DFT results

## bare Al(111) substrate, ordered monolayer of the alcohol C8H18O (R-OH → RO* + ½ H2, R = octyl), coverage 3.63 molecules nm⁻², 1 per surface cell
optB88-vdW on rev-vdW-DF2 geometries results
remark: not checked against measurements; noisy by about 0.05 eV
bare-substrate work function: 4.22 eV

## bare Ir(111) substrate, ordered monolayer of the carboxylic acid C7H6O2 (R-COOH → RCOO* + ½ H2, R = phenyl), coverage 4.49 molecules nm⁻², 2 per surface cell
r²SCAN+rVV10 on rev-vdW-DF2 geometries results
remark: not checked against measurements
bare-substrate work function: 5.64 eV

## bare Cu(100) substrate, ordered monolayer of the amine C6H7N (R-NH2 → RNH2*, R = phenyl), coverage 5.26 molecules nm⁻², 2 per surface cell
optB88-vdW on rev-vdW-DF2 geometries results
remark: not checked against measurements; noisy by about 0.05 eV
bare-substrate work function: 4.83 eV